Computed values

PtZn [Pm-3m], (210) surface by PBE -> surface energy 1.2 J/m2
orthorhombic CaLa2Pt2 [#59] by r²SCAN+rVV10 -> calculated band gap 0.0 eV
orthorhombic Cu3NbTe2S2 [#35] by r²SCAN+rVV10 -> volume 23 Å³/atom
tetragonal LaScCu2 [#123], (102) facet by r2SCAN (remark: perhaps lowered by a distortion) -> surface energy 1.1 J/m2
RbAu4Sn5 [P63/mmc], (0001) surface, another cut by r2SCAN -> surface energy 0.5 J/m2
tetragonal SmOsIrP2 [#129] by r2SCAN -> volume 16 Å³/atom
tetragonal YPt2Si2 [#129] by r2SCAN -> formation energy -1.2 eV/atom
trigonal Eu2SF2 [#164] by r2SCAN (remark: the magnetic order is undecided) -> largest atomic moment 6.72 μB, magnetisation 1.63 T, lead of parallel spins over the best other order 0.0 meV per magnetic atom
trigonal Hf(HPO3)2 [#164] by r2SCAN -> density 3.93 g/cm³, energy above competing phases -17 meV/atom, cohesive energy 5.50 eV/atom
trigonal Pt3Ga5Si [#156], (0001) facet by PET-MAD, on a structure that it relaxed and DFT didn't -> adsorption energy of COOH by a learned potential, which relaxed the structure -0.86 eV, adsorption energy of HCOO by a learned potential, which relaxed the structure -1.48 eV, adsorption energy of COOH less that of HCOO by a learned potential, which relaxed the structure 0.62 eV
threefold vacancy beside Sn and La in polar HfO2 at Δμ(O) = −2 eV by VASP (PBEsol, Makov-Payne) (remark: Fermi level 2 eV below the conduction edge) -> formation energy 2.09 eV
rhombohedral NaGeI3 [#161] by r²SCAN+rVV10 -> density 4.36 g/cm³, energy above competing phases 42 meV/atom, cohesive energy 2.64 eV/atom
orthorhombic LaY2Pd [#62] by r2SCAN -> magnetic moment 0.2 μB/atom
1.12-micrometre layer of Al2Ga2As3Sb containing 1 × 10¹⁵ dopant atoms per cubic centimetre by VASP (mBJ) -> breakdown voltage 40.8 V, electrons' ionisation threshold 2.75 eV, electrons' drift velocity at breakdown 0.472 10⁷ cm/s
ilmenite CdSnO3 [R-3], (0001) surface by r²SCAN+rVV10 -> semilocal ionisation energy 6.46 eV, semilocal electron affinity 4.66 eV
tetragonal Na5AuO2Se [#123] by r²SCAN+rVV10 -> volume 20 Å³/atom